Y2Ag2ZrTiS8 (space group C2/m) by r²SCAN → orientationally averaged effective hole mass (harmonic average) 0.396 m₀, median optical transition energy 3.703 eV, YAgZrS4–YAgTiS4 mixing energy (Imma endmembers as reference) 3.418 meV per atom